crystal	space group	functional	remark	result
Au2MnGeS4	I-4	PBEsol+DMFT	-	largest screened d-shell local moment in the paramagnetic phase 4.744 Bohr magnetons; maximum instantaneous local moment of a d shell 4.772 Bohr magnetons
trigonal HfSeTe	#156	r²SCAN+D3(BJ)	-	max. Γ phonon freq. (computed cell) 204.9 cm⁻¹
tetragonal BaAl₂AgSi	#107	WC	-	volume 21.8 Å³/atom
trigonal LiIrS₂	#156	DFT-PBEsol	doubtful	average ε_∞ 9.927; long-wavelength refractive index n_∞ averaged over polarisation directions 3.151